At the HSE06 hybrid DFT level, MnSbS$_{2}$Cl in Pnma, No. 62 shows an electronic permittivity of 7.10, a refractive index of 2.67, a birefringence of 0.462, a reflectance below the gap of 0.206 and an electronic polarisability of 17.4 Å³ per formula unit. At the r2SCAN + spin-orbit coupling level, conduction electrons in InP$_{5}$ in Pmc2$_{1}$, No. 26 (remark: The undoped crystal's own electrons and holes change the coefficient by 10 μV/K or more up to 10¹⁸ per cm³ at 600 K and up to 10¹⁹ at 900 K, and the second set's often at heavier doping and lower temperature too. Those values hang on the gap, and on giving electrons and holes the same relaxation time. r2SCAN usually makes a gap too narrow. HSE06 gives these bands a gap of 0.90 eV) shows a Seebeck coefficient at 900 K (doping 1e+18 per cm³) of -81 μV/K, a Seebeck coefficient at 900 K (doping 1e+19 per cm³) of -373 μV/K, a Seebeck coefficient at 900 K (doping 1e+20 per cm³) of -275 μV/K and a Seebeck coefficient at 900 K (doping 1e+21 per cm³) of -128 μV/K. According to r2SCAN meta-GGA, orthorhombic CsAlH$_{4}$ has a rms displacement along one axis at 0 K (Cs) of 0.057 Å, a rms displacement along one axis at 0 K (Al) of 0.079 Å and a rms displacement along one axis at 0 K (H) of 0.184 Å. At the r2SCAN meta-GGA level, Rb$_{2}$CaH$_{4}$ in I4/mmm, No. 139 shows a band gap's slope at 300 K (by vibrations at a fixed lattice) of -0.62 meV/K, a band gap's zero point shift (by vibrations at a fixed lattice) of -690 meV and a band gap's shift at 300 K (by vibrations at a fixed lattice) of -794 meV. According to r2SCAN+U, Co$_{2}$O$_{3}$ in Pbca, No. 61 (at 300 K) has a frequency below which heat is carried in 100 nm grains (50%) of 170 cm-1 and a frequency below which heat is carried in 100 nm grains (90%) of 304 cm-1. According to r2SCAN meta-GGA, the F 1s core level of InOF in Fddd (reference: LiF, in space group 225) has a binding energy shift of 0.83 eV, an initial state part of the shift of 2.25 eV and a screening part of the shift of -1.41 eV. At the r2SCAN meta-GGA level, PtSiS in Pca21 shows a largest longitudinal e of 0.31 C/m², a largest longitudinal d of 1.6 pC/N, a largest shear d of 3.1 pC/N, a size of hydrostatic d of 0.4 pC/N, a largest longitudinal g of 10.1 mV m/N and a largest thickness coupling k2 of 0.2 %. According to r2SCAN meta-GGA, CaAsP in C2, No. 5 has a strongest Raman line of 308 cm-1, a strongest Raman line percent of area of 53, a strongest Raman line efficiency of 160000 ×10⁻⁹ per cm per sr, a total Raman efficiency of 300000 ×10⁻⁹ per cm per sr and a mean electronic permittivity of 11.90. According to r2SCAN+U, TiVO4 in I41md (remark: has imaginary modes) has a most imaginary phonon frequency of -80 cm-1 and a highest phonon frequency of 827 cm-1. According to r2SCAN meta-GGA, LaAuSn in F-43m, No. 216 has a rms displacement along one axis at 298 K (La) of 0.089 Å, a rms displacement along one axis at 298 K (Au) of 0.108 Å and a rms displacement along one axis at 298 K (Sn) of 0.090 Å. According to r2SCAN + spin-orbit coupling, valence-band holes in CuBe$_{2}$GaSe$_{4}$ in I-42m, No. 121 has a Seebeck coefficient at 900 K (doping 1e+18 per cm³) of 738 μV/K, a Seebeck coefficient at 900 K (doping 1e+19 per cm³) of 540 μV/K, a Seebeck coefficient at 900 K (doping 1e+20 per cm³) of 346 μV/K and a Seebeck coefficient at 900 K (doping 1e+21 per cm³) of 174 μV/K. At the r2SCAN+U level, CoAs2O6 in P-31m (at 600 K) shows a frequency below which heat is carried (50%) of 107 cm-1 and a frequency below which heat is carried (90%) of 367 cm-1.